DFT results

Q: What does r²SCAN+rVV10 shifted to the HSE06 gap give for KBN2H6 in P21?
A: The refractive index at 589 nm at 7° to the c axis is 1.61, the refractive index at 589 nm for light polarized almost perpendicular to the bc plane is 1.65 and the b-axis refractive index at 589 nm is 1.65.

Q: What does DFT (r2SCAN) give for TiV$_2$B$_6$ in P6/mmm (remark: metallic, and in good metals electrons carry most of the heat)?
A: The bulk-to-shear modulus ratio is 1.08, the longitudinal sound velocity is 11.3 km s⁻¹, the v$_t$ is 7.26 km s⁻¹, the average sound speed v$_{avg}$ is 7.97 km s⁻¹, the T$_{Debye}$ is 1187 K and the κ$_{min}$ is 3.6 W/m·K.

Q: What does DFT (r2SCAN) give for Ca$_2$TiPt$_7$P$_3$ in I$\bar{4}$m2?
A: The average interband ε₂ between 800 and 2500 nm is 31.

Task: estimate the DFT (r2SCAN) result for Y$_3$Rh$_3$InSn$_2$ in Amm2.
Answer: formation energy from the elements -0.91 eV/atom

Task: estimate the r²SCAN+rVV10 result for KLiInCl$_3$ in P2$_1$/m.
Answer: normalized first moment of the occupied Cl 3p projected density of states about the VBM -2.54 eV

Task: estimate the r²SCAN+rVV10 result for PtTiF$_6$ in C2/m.
Answer: electron effective mass along the b axis 1.5 m₀ and electron effective mass along [001] 1.9 m₀

Task: estimate the DFT (r2SCAN) result for La$_4$PtSn$_3$ in Pmm2.
Answer: worst-axis ρ$_{0λ}$ 92.1 ×10⁻¹⁶ Ω m² and transport spin polarization 5 %

Q: What does hybrid DFT (HSE06) give for Fe$_3$Co$_2$Ni$_3$ in Immm?
A: The theoretical band-gap energy is 0.00 eV.